compound, symmetry, method, remark, result
TaFeIr2, #119, LDA, not the ground state, magnetic moment 0.00 μB per atom
ordered Mg0.2Zn0.8O, #12, MACE-MPA-0 (machine-learned potential), -, formation energy per atom -1.71 eV atom⁻¹